Computed values

With BLYP, we obtain for Cu4Ag4Ge (space group I4/mmm) (remark: doubtful) an average DOS within approximately ±0.2 eV of the Fermi level of 0.243 states/eV per atom. Calculations on Mg2Zn3Al (space group R-3m) (biaxial ε∥ = -0.8%, (0001) plane) with AM05 yield an average DOS within approximately ±0.2 eV of the Fermi level of 0.323 states/eV per atom. With rMS-RPBEl, we obtain for VMo2CrO6 (space group R3) an average DOS within approximately ±0.2 eV of the Fermi level of 0.454 states/eV per atom. With PBEsol, we obtain for CuTl3Sb2Te2 (space group P-4m2) an average DOS within approximately ±0.2 eV of the Fermi level of 0.161 states/eV per atom, an arithmetic mean of the Voigt and Reuss shear moduli of 14.91 GPa, a VRH-averaged elastic modulus E of 39.83 GPa, an elastic stiffness c11 of 63.30 GPa, an elastic stiffness c12 of 24.71 GPa and an elastic stiffness c13 of 33.93 GPa. Calculations on SrPdP (space group P6_3/mmc) with MS-B86bl yield an average DOS within approximately ±0.2 eV of the Fermi level of 0.493 states/eV per atom. Calculations on HfPtPd2 (space group P4/mmm) with PBEsol yield an average DOS within approximately ±0.2 eV of the Fermi level of 0.179 states/eV per atom, a mean Fermi velocity ⟨vF⟩ of 3.475 10⁵ m/s, an arithmetic mean of the Voigt and Reuss shear moduli of 103.7 GPa, a VRH-averaged elastic modulus E of 269.1 GPa, an elastic stiffness c11 of 328.9 GPa and an elastic stiffness c12 of 180.4 GPa. With r²SCAN, we obtain for Ga4PN3 (space group R3m) an average DOS within approximately ±0.2 eV of the Fermi level of 0.049 states/eV per atom. Calculations on CaCuGeH (space group P4/nmm) with BEEF-vdW yield an average DOS within approximately ±0.2 eV of the Fermi level of 0.360 states/eV per atom. Calculations on MgRhF6 (space group R-3) with vdW-DF-C09 yield an average DOS within approximately ±0.2 eV of the Fermi level of 0.819 states/eV per atom, a spin polarization ratio near the Fermi energy of -93.39 % and a largest atomic spin magnetic moment of 0.627 μ_B. With r2SCAN+SOC, we obtain for Cu3Au-type Ni3Sn (uniaxially strained by +1.6% along [001]) an average DOS within approximately ±0.2 eV of the Fermi level of 0.666 states/eV per atom, a mean Fermi velocity ⟨vF⟩ of 1.495 10⁵ m/s, an energy relative to the unstrained structure of 1.723 meV atom⁻¹ and an axial stress under uniaxial loading (tensile positive) of 2.834 GPa. With LDA, we obtain for SnSeTe (space group P6_3mc) an average DOS within approximately ±0.2 eV of the Fermi level of 0.401 states/eV per atom. Calculations on InGaNBi (space group Pmn2_1) with HISS yield an average DOS within approximately ±0.2 eV of the Fermi level of 0.136 states/eV per atom. Calculations on W2TiSi2C5 (space group R3m) (uniaxially strained by +1% along [0001]) with PBEsol yield an average DOS within approximately ±0.2 eV of the Fermi level of 0.357 states/eV per atom, an energy relative to the unstrained structure of 1.208 meV atom⁻¹ and an axial stress under uniaxial loading (tensile positive) of 3.437 GPa. With PBEsol, we obtain for tetragonal SrCuO2 an average DOS within approximately ±0.2 eV of the Fermi level of 0.182 states/eV per atom, a mean Fermi velocity ⟨vF⟩ of 6.612 10⁵ m/s, an arithmetic mean of the Voigt and Reuss shear moduli of 71.94 GPa, a VRH-averaged elastic modulus E of 180.6 GPa, an elastic stiffness c11 of 272.5 GPa and an elastic stiffness c12 of 123.9 GPa. Calculations on CaIrGaZn (space group R3m) with r2SCAN+rVV10 yield an average DOS within approximately ±0.2 eV of the Fermi level of 0.511 states/eV per atom and a mean Fermi velocity ⟨vF⟩ of 5.004 10⁵ m/s. With r²SCAN, we obtain for ZrTa2Nb2 (space group C2/m) an average DOS within approximately ±0.2 eV of the Fermi level of 1.463 states/eV per atom. Calculations on EuB2 (space group I4/mmm) (with the lattice vectors of EuC2) with PBEsol yield an average DOS within approximately ±0.2 eV of the Fermi level of 1.287 states/eV per atom, a mean Fermi velocity ⟨vF⟩ of 2.206 10⁵ m/s, a spin polarization ratio near the Fermi energy of 59.94 % and a largest atomic spin magnetic moment of 6.277 μ_B. With revTPSS, we obtain for B4N2PAs (space group P3m1) an average DOS within approximately ±0.2 eV of the Fermi level of 0.072 states/eV per atom. With LDA, we obtain for CuBrCl (space group P2_1/m) (with the lattice vectors of AgBrCl) (remark: doubtful: it relaxed to a cell whose proportions differ from the given one's by over 8%) an average DOS within approximately ±0.2 eV of the Fermi level of 1.258 states/eV per atom and a largest atomic spin magnetic moment of 0.000 μ_B. With LDA, we obtain for Sc4InAl (space group P-6m2) (+1.5% shear strain between [0001] and [1-100]) an average DOS within approximately ±0.2 eV of the Fermi level of 1.417 states/eV per atom. With vdW-DF3-opt2, we obtain for Si3C (space group P-4m2) (biaxial ε∥ = +1.6%, (001) plane) an average DOS within approximately ±0.2 eV of the Fermi level of 0.088 states/eV per atom, an energy relative to the unstrained structure of 4.992 meV atom⁻¹ and an average of the two in-plane principal stresses (tension taken as positive) of 3.464 GPa. With r2SCAN+SOC, we obtain for BaCdSn (space group Imm2) an average DOS within approximately ±0.2 eV of the Fermi level of 0.185 states/eV per atom. Calculations on L12 TiPd3 (space group Pm-3m) with LDA yield an average DOS within approximately ±0.2 eV of the Fermi level of 0.613 states/eV per atom and a mean Fermi velocity ⟨vF⟩ of 1.986 10⁵ m/s. With LDA, we obtain for In5PAsSb3 (space group R3m) an average DOS within approximately ±0.2 eV of the Fermi level of 0.049 states/eV per atom. With r2SCAN-L, we obtain for V7Cu (space group Im-3m) an average DOS within approximately ±0.2 eV of the Fermi level of 1.410 states/eV per atom. With r2SCAN-L, we obtain for Zr5Ru3 (space group P4/mmm) (-2.25% uniaxial strain along [110]) an average DOS within approximately ±0.2 eV of the Fermi level of 0.685 states/eV per atom, an energy relative to the unstrained structure of 4.953 meV atom⁻¹ and an axial stress under uniaxial loading (tensile positive) of -3.620 GPa. Calculations on Hf2Ru (space group P-3m1) with PBEsol+SOC yield an average DOS within approximately ±0.2 eV of the Fermi level of 1.199 states/eV per atom. With LAK, we obtain for Mo2RuRh3Si2 (space group I4mm) (uniaxially strained by -2.4% along [110]) an average DOS within approximately ±0.2 eV of the Fermi level of 0.416 states/eV per atom. With HSE06, we obtain for Sr2ZnAl7 (space group P-4m2) an average DOS within approximately ±0.2 eV of the Fermi level of 0.193 states/eV per atom. Calculations on CuNb2Sb3 (space group P-4m2) (uniaxially strained by +1.5% along [001]) with r²SCAN yield an average DOS within approximately ±0.2 eV of the Fermi level of 0.572 states/eV per atom, an energy relative to the unstrained structure of 2.567 meV atom⁻¹ and an axial stress under uniaxial loading (tensile positive) of 2.705 GPa. With WC, we obtain for MgVGe (space group P4/nmm) an average DOS within approximately ±0.2 eV of the Fermi level of 0.548 states/eV per atom. Calculations on Ti2Al (space group P6_3/mmc) with rMS-RPBEl yield an average DOS within approximately ±0.2 eV of the Fermi level of 1.084 states/eV per atom.